Simulation summary

Within optB88-vdW, Ga$_2$SnTi$_5$O$_2$ in Amm2, No. 38 is found to have a density of states within about 0.2 eV of the Fermi level of 0.570 states/eV per atom.
Within HSE06+D3(BJ), BaRuAs in P4/nmm is found to have an elastic constant C33 of 26.75 GPa, an elastic constant C44 of 7.32 GPa, a Poisson's ratio (Hill average) of 0.236, a longitudinal speed of sound in a polycrystal of 3.200 km/s, a transverse speed of sound in a polycrystal of 1.880 km/s and an elastic Debye temperature of 208.2 K.
Cu$_7$Rh in P-6m2, No. 187 (at 7.5 GPa) was studied in PBEsol, where its volume equals 12.4 Å³/atom.
AlCa$_3$O$_4$F in I4/mcm, No. 140 was studied in SevenNet-l3i5 (machine-learned potential), where its bulk modulus equals 102 GPa.